First-principles data

Crystal	Space group	Theory	Result
Y₈PtSb₃Te₄	R-3m	r²SCAN+rVV10	net spin moment (with spin-orbit coupling) 1.11 μB per formula unit
NaOsOCl₄	C2/m	r²SCAN+rVV10	formation energy -1.2 eV/atom
ordered MgZr₀.₅Ti₀.₅	P4mm	r²SCAN	elastic constant (C11) 146 GPa; elastic constant (C12) 6.7 GPa; elastic constant (C13) 38.1 GPa; elastic constant (C33) 102 GPa; elastic constant (C44) 54.8 GPa; elastic constant (C66) 3.3 GPa
TiNiRh₄Zn₂	P4/mmm	r²SCAN	permittivity at 633 nm (ε1) 6.4; permittivity at 633 nm (ε2) 31
CsLiRhF₆	P312	r²SCAN	quadrupole coupling size (Li) 0.057 MHz; highest NQR line (Li) 0.029 MHz; field gradient Vzz (Rh) -25.6 ×10²¹ V/m²; field gradient's asymmetry (Rh) 0.14; field gradient Vzz (F) 17.3 ×10²¹ V/m²; field gradient's asymmetry (F) 0.13
strontium bromapatite (Sr₅(PO₄)₃Br)	-	r²SCAN	electron effective mass 0.46 m_e
MoRu2	C2/m	r²SCAN	absorption of a small sphere in water (400 to 700 nm) 6.9 μm²/μm³; absorption of a small sphere in water (700 to 1350 nm) 2.7 μm²/μm³
CsTl₂PbBr₅	Immm	r²SCAN+rVV10	distance to the next valence band 0.89 eV